DFT results

| formula | space group | theory | result |
|---|---|---|---|
| TiMoNiAl | F-43m | SOGGA11 | calculated band gap Eg 0.00 eV |
| FrRbNa2OBr2 | I4mm | DFT (LDA) | average electronic part of the relative permittivity 3.418; isotropically averaged refractive index n(λ → ∞) 1.849 |